When ordered In0.8Al0.2P (space group R3m) (biaxially strained by -1% in the (0001) plane) is calculated with LDA, the E(ε) − E(0) is 2.316 meV/atom and the mean biaxial stress (tension positive) is -1.578 GPa. When C2 Ta1 W1 (space group R-3m) (+1.6% axial strain in the [1-100] direction) is calculated with PET-OMat-S (machine-learned potential), the E(ε) − E(0) is 3.658 meV/atom and the stress along the uniaxial loading direction (positive for tension) is 6.512 GPa. We ran MACE-MPA-0 (machine-learned potential) on C14 Laves phase TiFe2 (space group P63/mmc) (-2% biaxial strain in the (11-20) plane) and found that its E(ε) − E(0) is 8.433 meV/atom and its mean biaxial stress (tension positive) is -5.300 GPa. When Mg5 O6 Zn1 (space group C2/m) ((001) plane strained biaxially by -3%, remaining dimensions unchanged) is calculated with PET-MAD-S 1.6 (machine-learned potential), the E(ε) − E(0) is 23.58 meV/atom and the mean biaxial stress (tension positive) is -14.46 GPa. We ran MACE-MPA-0 (machine-learned potential) on O8 Ti3 V1 (space group Cm) (biaxially strained by -0.5% in the (001) plane) and found that its E(ε) − E(0) is 0.319 meV/atom and its mean biaxial stress (tension positive) is -0.798 GPa. When ordered W0.25Mo0.75S2 (space group Pmm2) (biaxially strained by +1% in the (010) plane) is calculated with GFN1-xTB (tight binding) (remark: doubtful: it relaxed to a cell whose proportions differ from the given one's by over 8%), the E(ε) − E(0) is 2.144 meV/atom and the mean biaxial stress (tension positive) is 1.932 GPa. We ran PBEsol on ordered Ba0.5Sr0.5HfO3 (space group P4/mmm) (-0.8% axial strain in the [100] direction) and found that its E(ε) − E(0) is 1.027 meV/atom and its stress along the uniaxial loading direction (positive for tension) is -2.750 GPa. We ran PET-OMat-S (machine-learned potential) on Co2 Fe3 Pt1 (space group P-3m1) (+2.25% [11-20]/[0001] shear strain) and found that its E(ε) − E(0) is 0.484 meV/atom and its shearing stress (τ) is 0.623 GPa. When Nb1 O8 Ti3 (space group Pmm2) (+6.75% [010]/[100] shear strain) is calculated with MACE-MPA-0 (machine-learned potential), the E(ε) − E(0) is 6.060 meV/atom and the shearing stress (τ) is 1.608 GPa. When Co1 Cu1 Ni1 (space group I4mm) (biaxially strained by -1% in the (100) plane) is calculated with EAM (force field), the E(ε) − E(0) is 2.195 meV/atom and the mean biaxial stress (tension positive) is -3.197 GPa. When α-molybdenum monoboride ((001) plane strained biaxially by -2.4%, remaining dimensions unchanged) is calculated with LDA (remark: doubtful), the E(ε) − E(0) is 31.81 meV/atom. When rubidium graphite (RbC8) (space group P6/mmm) ((0001) plane strained biaxially by +2%, remaining dimensions unchanged) is calculated with PBE+D3 (remark: doubtful), the E(ε) − E(0) is 21.10 meV/atom. We ran MACE-MPA-0 (machine-learned potential) on Ge3 Ni1 Pt7 Si5 (space group Pm) (biaxially strained by +1.2% in the (001) plane) and found that its E(ε) − E(0) is 2.944 meV/atom and its mean biaxial stress (tension positive) is 2.480 GPa. We ran revPBE on hexagonal lanthanum oxide (space group P-3m1) ((0001) plane strained biaxially by +3%, remaining dimensions unchanged) and found that its E(ε) − E(0) is 25.73 meV/atom and its mean biaxial stress (tension positive) is 7.467 GPa. We ran PBEsol on B1 Fe2 Ni1 (space group I-4) (biaxially strained by +1.5% in the (001) plane) (remark: doubtful) and found that its E(ε) − E(0) is 5.661 meV/atom. We ran r²SCAN+rVV10 on ordered W0.25Mo0.75Te2 (space group Pmm2) (biaxially strained by +2% in the (010) plane) and found that its E(ε) − E(0) is 9.566 meV/atom and its mean biaxial stress (tension positive) is 2.924 GPa.